Calculated properties

According to r2SCAN, Zn3BeO4 (space group Pmn21, no. 31) has a net magnetization of 0.00 μB per atom.